Simulation summary

TiN(111), with a full layer of NH in the places of the next N versus amorphous SiO2 with 4.1 OH per nm², initial uptake of HfCl4 after the inhibitor (dimethylamino)trimethylsilane (100 Pa; a full layer wherever it stays), precursor at 10 Pa
functional: transition-state theory on optB88-vdW//r2SCAN+rVV10 (no better than guessing on published processes)
remark: r2SCAN+rVV10 missed its lab check on sticking probabilities; first steps on ideal surfaces, not a film's selectivity; one patch of a glass that a learned potential made; the slab has a lower form; this approach missed its lab check on selectivity; uptake on SiO2 may be too high
log10 of the uptake rate on NH-covered TiN over that on SiO2 (150 °C): 12.7
log10 of the uptake rate on NH-covered TiN over that on SiO2 (250 °C): 11.2